DFT results

* ScZr3 (Pmmn): r²SCAN volume-normalized absorption cross section of a small nanosphere in water (400–700 nm) 12 μm²/μm³, volume-normalized absorption cross section of a small nanosphere in water (700–1350 nm) 4.3 μm²/μm³